Calculated properties

r2SCAN run on AlB2-type BaGa2 [P6/mmm] finished: volume = 28.9 Å3/atom
vdW-DF-C09 run on Cs2KVCl6 [Fm-3m], Mn substituting for V, 1 in 4 finished: spin polarisation of the electronic states near the Fermi level = 100 %, total magnetic moment per cell = 10 Bohr magnetons, highest spin moment of any atom = 4.102 Bohr magnetons
r2SCAN+D3(BJ) run on orthorhombic gold difluoride [Cmce], two-dimensional (2D) nanosheet, 4L finished: cleaving energy = 0.43 J/m^2
r2SCAN run on tetragonal CdSn4Se5 (100) surface [I4/mmm], 8.4 Å thick film finished: computed minimum direct band gap = 1.151 eV
HISS run on ZrAg5 [P4/mmm], (110) surface, 4.1 Å film (remark: doubtful: it includes the strain energy of another functional's geometry) finished: surface energy per unit area = 1.10 J/m^2
PBEsol run on monoclinic gadolinium orthogallate [C2/m] (remark: doubtful: the cell and its end members may not have kept one structure) finished: alloy formation enthalpy from the C2/m parent compounds Ga2O3 and Gd2O3 = 126.8 meV atom⁻¹
vdW-DF3-opt1 run on L21 ScPt2In (110) surface, 6.9 Å thick film finished: electron work function = 4.44 eV
vdW-DF3-opt1 run on Ti6CoGa2 [P-62m], neutral H interstitial, 27-atom cell finished: mean density of states in a window of roughly ±0.4 eV centred on E_F = 1.144 states/eV per atom
SevenNet-l3i5 (machine-learned potential) run on trigonal Ca2Pd6Sn [P-3], neutral Vac_Pd defect, 27-atom supercell, elemental reference states finished: formation energy = 1.01 eV
PET-MAD-S 1.6 (machine-learned potential) run on monoclinic La3IrPt2 (100) surface [C2/m], 20.6 Å thick film finished: surface energy per unit area = 1.06 J/m^2
HSE06 run on triclinic ZrSnS3Se [P1], W_Sn defect (5-fold site), 1 out of 4 (remark: doubtful: it includes the strain energy of another functional's geometry) finished: ΔE_sub = 0.19 eV
r2SCAN run on monoclinic Ta2Mo (100) surface [C2/m], 12.0 Å thick film finished: average nearest-neighbour interatomic distance = 2.688 angstrom, distance between the top and bottom atomic planes of the slab = 10.49 angstrom, shortest interatomic contact = 2.500 angstrom
PBEsol run on orthorhombic YScIr (001) surface [Pnma], 17.1 Å thick film finished: mean density of states in a window of roughly ±0.2 eV centred on E_F = 1.006 states/eV per atom
PBEsol run on beta-Ge3N4 [P63/m], Ir substituting for Ge, 1 in 18 (remark: doubtful: two programs disagree under PBEsol) finished: ΔE_sub = 4.37 eV
r2SCAN run on chalcopyrite zinc silicon arsenide, Ge_Zn defect, 25% Ge doping finished: lattice constant a = 5.713 angstrom, lattice parameter c = 10.86 angstrom, average distance from the dopant site to its 4 nearest neighbors = 2.590 angstrom, atomic volume change ΔΩ/Ω_0 = 3.262 %
r2SCAN run on In3Al2N3As2 [Cm], neutral F interstitial, 30-atom cell, from the pure elements finished: formation energy = -2.84 eV
r2SCAN run on orthorhombic titanium monosilicide [Cmmm] finished: mean density of states in a window of roughly ±0.4 eV centred on E_F = 0.549 states/eV per atom
rev-vdW-DF2 run on HfTe2Cl2 [C2/m] finished: mean density of states in a window of roughly ±0.4 eV centred on E_F = 0.189 states/eV per atom
MACE-MPA-0 (machine-learned potential) run on rock-salt tantalum carbide, Zn_Ta defect, 1 out of 27 finished: ΔE_sub = 3.06 eV
HSE06 run on triclinic Y3BiO7 [P-1] finished: lattice constant a = 6.469 angstrom, unit-cell edge length b = 6.472 angstrom, lattice parameter c = 7.626 angstrom
TM run on hexagonal CaMg3 (0001) surface [P6_3/mmc], 10.6 Å thick film (remark: doubtful) finished: mean density of states in a window of roughly ±0.2 eV centred on E_F = 0.617 states/eV per atom
PBEsol run on wurtzite CdSe [P63mc], (10-10) surface, 11.2 Å film finished: surface energy per unit area = 0.30 J/m^2
PBEsol run on delta-AuSn [P63/mmc], Ta substituting for Sn, 1 in 16 (remark: doubtful) finished: ΔE_sub = 2.56 eV
r2SCAN run on hexagonal dinickel silicide (10-10) surface [P-62m], 16.6 Å thick film finished: average nearest-neighbour interatomic distance = 2.314 angstrom, distance between the top and bottom atomic planes of the slab = 15.01 angstrom, shortest interatomic contact = 2.271 angstrom
PBEsol run on TiCo8 [I4/mmm] finished: mean density of states in a window of roughly ±0.4 eV centred on E_F = 1.135 states/eV per atom, spin polarisation of the electronic states near the Fermi level = -53.05 %, highest spin moment of any atom = 1.438 Bohr magnetons
PBEsol run on Ir5CoAl4, (110)-oriented slab, t ≈ 8 Å, outermost Co atoms replaced with Cu finished: net magnetic moment μ = 0.14 Bohr magnetons per atom
HSE06 run on rhombohedral NaTbS2 [R-3m] finished: net magnetic moment μ = 1.50 Bohr magnetons per atom
TASK run on triclinic ordered SrPt4Sb2.5P3.5 [P1] finished: effective mass of electrons = 0.32 mₑ
PBEsol run on orthorhombic ordered Ga0.625Al0.375Sb [Amm2], neutral Vac_Ga defect (site 2 of 3), 32-atom supercell, elemental reference states (remark: doubtful) finished: formation energy = 2.11 eV
N12-SX run on K2Li2SnTe4, (110)-oriented slab, around 9 Å in thickness, indices relative to the ordered structure's axes, outermost Te exchanged for S finished: computed minimum direct band gap = 2.371 eV
optB88-vdW run on Cs2WBr6 [Fm-3m], (111) surface, 6.1 Å film (remark: doubtful: it includes the strain energy of another functional's geometry) finished: surface energy per unit area = 0.19 J/m^2
r2SCAN+rVV10 run on nickel orthosilicate spinel, Pt_Ni defect, 1 out of 8 finished: total magnetic moment per cell = 14 Bohr magnetons, highest spin moment of any atom = 1.668 Bohr magnetons